| compound | symmetry | case | method | remark | log10 of the equilibrium association constant K = [XY]/([X][Y]) in dilute solution at 100 °C (pair and free-solute concentrations per host atom) | log10 of the equilibrium association constant K = [XY]/([X][Y]) in dilute solution at 400 °C (pair and free-solute concentrations per host atom) |
|---|---|---|---|---|---|---|
| aluminium | Fm-3m | Cu_Al–Ti_Al defect pair, supercell with 108 lattice sites | PBEsol on rescaled r²SCAN geometries | not checked against measurements; may not be converged with the k-mesh; only an order of magnitude, with no vibrational entropy | 1.9 | 1.7 |
| copper dialuminide | I4/mcm | interstitial H paired with Mn substituting for Cu, theta-phase crystal structure, 96 atomic sites per supercell | PBEsol on rescaled r²SCAN geometries | not checked against measurements; the functionals find different magnetic states; only an order of magnitude, with no vibrational entropy | 5.8 | 3.8 |